DFT results

- Al6As5Sb (C222), at 2 GPa: PBEsol softest optical mode frequency at q = 0 (negative if unstable) 71.29 cm-1, isotropic average of the lattice thermal conductivity tensor at 300 K 36.44 W/(m K), lattice thermal conductivity (κ_xx + κ_yy + κ_zz)/3 at 300 K with one isotope per element 36.76 W/(m K)
- Ge1 Hf3 Mg2 O10 (Cm): r2SCAN mean interatomic distance between germanium and its 6 nearest neighbouring atoms 1.951 angstrom, mean interatomic distance between hafnium and its 6 nearest neighbouring atoms 2.084 angstrom
- LuZr3 (P4/mmm): r2SCAN-L (remark: doubtful: it includes the strain energy of another functional's geometry) E_f 0.08 eV atom⁻¹
- Ge5 Si1 Sn2 (P3m1): r2SCAN (remark: without LO-TO splitting) top zone-centre optical mode 379 cm-1